Computed values

r²SCAN+D4 run on AlB2P3 (P-3m1) finished: average DOS within approximately ±0.4 eV of the Fermi level = 0.230 states/eV per atom
DFT-PBEsol run on rorisite (CaFCl) finished: lattice constant a = 3.851 Å, unit-cell parameter c = 6.751 Å, mass density = 3.135 g/cc, mean nearest-neighbour distance = 2.536 Å, smallest first-neighbour distance of calcium = 2.337 Å, maximum distance from Ca to its first-shell neighbors = 2.337 Å; vs lab value: a = 3.9 Å (PbFCl type)
DFT-PBE run on Ni2GeSi (Pmc21), -3.6% uniaxial strain along [100] finished: density of states at the Fermi energy = 0.310 states/eV per atom
PET-OMat-S (machine-learned potential) run on KInPI (R3m) finished: mean atomic volume = 32.1 Å3/atom